Crystal	Space group	System	Method	Remark	Result
Mo	Im-3m	vacancy (V_Mo)	r²SCAN	-	point-defect relaxation volume from a 108-site supercell calculation -6.0 Å3; formation vibrational entropy 0.8 k_B
low-density non-crystalline InGaZnO4 (mass density 4.75 g/cm³)	-	O atom (bonded to 1 In and 2 Zn; 2.81 Å from the defect) at an O vacancy (charge +2; the missing O was bonded to 3 In; nearest metals In at 2.4 Å, In at 2.6 Å, In at 2.9 Å, Zn at 3.1 Å and In at 4.0 Å)	HSE06 on r2SCAN geometries	such values missed their lab check; a learned potential made the glass	¹⁷O quadrupole coupling C_Q (eQV_zz/h) 6.75 MHz
cubic Y2O3	Ia-3	interstitial O, charge -1, spin 1/2, about C1 symmetry, nucleus: O with 4 Y at 2.23 to 2.30 Å, 2.71 Å from the atom with the most spin	HSE	this charge is never the stable one	site-projected net spin of p character (PAW sphere) 0.039 electrons
diamond cubic Si	Fd-3m	substitutional Ta (Ta_Si), charge 0, spin 1/2, about D2d symmetry, nucleus: Si with 4 Si at 2.35 to 2.36 Å, 3.9 Å from the atom with the most spin, mean of 8 alike	PBEsol on HSE06 geometries	the isotropic part lacks core polarization	isotropic HFCC of ²⁹Si -40.0 MHz; ²⁹Si anisotropic hyperfine parameter b (with A∥ = a + 2b) -1.05 MHz
CaCo2Si2	I4/mmm	-	TASK	not checked against measurements	Fermi surface area (both spin channels included) 19.2 Å⁻²; ⟨vF⟩ 5.87 ×10⁵ m/s; density of states at the Fermi level 0.314 states/(eV atom)
monolayer WSSe (Se-W-S from bottom to top) on monolayer WSe2 with AbA CbC stacking	-	stacking listed bottom to top, anions in uppercase, layers strained to a common in-plane lattice constant	r2SCAN+rVV10	not checked against measurements	calculated band-gap energy 1.5 eV
Ru(10-11) with adsorbed cyclo-C(CH2CH)CH(O)CHCHCHCH	-	-	rev-vdW-DF2	this method missed its lab check	energy of formation from CH4(g), H2O(g) and H2(g) 5.86 eV
coincidence interface of tetragonal WSi2(110) with N-terminated TiN(111)	-	4:9 coincidence cell, rotation angle 0.2°, TiN strained by 1.2% and 0.4%	GGA-PBEsol	the same calculation in r2SCAN missed its lab check; an idealized interface; a lower structure may exist	work of adhesion 3.02 J m⁻²; work of separation, with each side retaining its own interfacial atoms 3.79 J m⁻²
the reaction WO2Br2* → WOBr2* + O* on W(110)	-	-	optB88-vdW//rev-vdW-DF2	the same calculation in rev-vdW-DF2 missed its lab check; the barrier may be far too high, as the path may not begin at the reactant's lowest pose; no saddle, as the path falls straight to the products; further bonds break past the saddle	top of the proposed energy profile, with the gas-phase reactant as the zero of energy -4.17 eV
an extra Sb atom in hydrogenated amorphous silicon nitride (SiN:H) with 20% H	-	charge -1, Fermi level at mid-gap, mean over cells' lowest sites	PBEsol on r2SCAN geometries	not checked against measurements; the glass is a bond-switching model; the guest binds to a flaw of the glass in some cells	solution energy with respect to elemental bulk Sb 1.69 eV; solution energy relative to a free Sb atom -1.41 eV
the aqueous cleavage of the Nb-O bond of NbO(OH)2-ONbO(OH)2 (a cluster model of Nb2O5) by acid hydrolysis with H3O⁺	-	3 further explicit waters, etchant at 1 mol/L, hydrolysis	r2SCAN-D4/SMD//B3LYP-D4	this method missed its lab check; the change with temperature is unreliable; rough, as its top isn't a saddle; the metal has fewer neighbors than in many solids, so may react far more easily than its film; the metal may hold too few waters; ωB97M-V's barriers on metals are below measured ones; forms with a further bridge, which can be much lower, were left out	log10 k (Eyring, per bond, k in s⁻¹, 80 °C, 1 M etchant) 5.7; log10 k (Eyring, per bond, k in s⁻¹, 160 °C, 1 M etchant) 5.2
wurtzite AlN with Dy on 16.7% of the cation sites	-	stress-free, one quasi-random Al40Dy8N48 cell	r²SCAN	-	√(C33^D/ρ) 8.39 km s⁻¹
Mn at the Σ5 (210)[001] symmetric tilt grain boundary in fcc Cu	-	substituting for Cu 1.1 Å from the boundary plane, one solute atom per 0.86 nm²	r²SCAN	this method missed its lab check	segregation energy relative to a substitutional site in bulk Cu (negative = favorable segregation) 0.11 eV
amorphous Si3N4 with 4.3 NH2 and 4.3 NH per nm², carrying the product of N-H* + WF6 → N-WF5* + HF	-	H2 adsorbed, 1.16 nm² cell	HSE06-D3(BJ)//r2SCAN+rVV10	not checked against measurements; one patch of a glass that a learned potential made; the precursor's own reaction is doubtful; the slab has a lower form	E_ads of the molecule (negative = bound) -0.10 eV
B19 WIr	Pmma	-	LAK	not checked against measurements	G/A (ballistic) across (001) 0.761 ×10¹⁵ S/m²; G/A (ballistic) across (100) 0.976 ×10¹⁵ S/m²; G/A (ballistic) across (010) 0.955 ×10¹⁵ S/m²; G/A (ballistic) across (110) 1.01 ×10¹⁵ S/m²; G/A (ballistic) across (101) 0.920 ×10¹⁵ S/m²; G/A (ballistic) across (011) 0.950 ×10¹⁵ S/m²
two-atom system of uncharged Fe and Bi in free space	-	lowest state found, impact parameter b = 0, vs. Ecm	scalar-relativistic r2SCAN	not checked against measurements; lacks spin-orbit coupling, which matters here	distance of closest approach at 1 eV 1.967 angstrom; distance of closest approach at 3 eV 1.862 angstrom; distance of closest approach at 10 eV 1.668 angstrom; distance of closest approach at 30 eV 1.436 angstrom; distance of closest approach at 100 eV 1.156 angstrom; distance of closest approach at 300 eV 0.904 angstrom